Calculated properties

1. BCl₃ adsorbed on TiN(111) terminated by a complete F layer on the sites of the next N layer, coverage 1.08 per nm², intact: r2SCAN+rVV10 (remark: an idealized termination) nearest nonbonded approach of adsorbate Cl to surface Ti 4.09 Å, largest change in B–Cl bond distance upon adsorption 0.001 Å